Simulation summary

In2Pd4YCa (space group P-6m2, hexagonal) by r2SCAN → average Ca Bader charge 1.40 e, average Y Bader charge 1.78 e, average Pd Bader charge -0.94 e, average In Bader charge 0.30 e
Zn2P2O7 (space group C2) by r2SCAN → average Zn Bader charge 1.42 e, average P Bader charge 3.88 e, average O Bader charge -1.51 e
Ti6CS2 (space group C2/m) by r2SCAN → average Ti Bader charge 0.94 e, average C Bader charge -2.10 e, average S Bader charge -1.76 e
NaAgN2O4 (space group Fdd2, orthorhombic) by r2SCAN → average Na Bader charge 0.90 e, average Ag Bader charge 0.70 e, average N Bader charge 0.48 e, average O Bader charge -0.64 e
Sr2RhIrO6 (space group C2/m) by r2SCAN → average Sr Bader charge 1.60 e, average Rh Bader charge 1.47 e, average Ir Bader charge 1.78 e, average O Bader charge -1.08 e
UPa2Rb2Te6 (space group C2/m, monoclinic) by r2SCAN+rVV10 → average Rb Bader charge 0.79 e, average Pa Bader charge 1.81 e, average U Bader charge 1.67 e, average Te Bader charge -1.15 e
HfUPbS6 (space group P-31c, trigonal) by r2SCAN+rVV10 → average Pb Bader charge 1.20 e, average U Bader charge 2.19 e, average Hf Bader charge 2.23 e, average S Bader charge -0.94 e
AuAg2La3 (space group P4/mmm, tetragonal) by r2SCAN → average La Bader charge 1.38 e, average Ag Bader charge -1.27 e, average Au Bader charge -1.59 e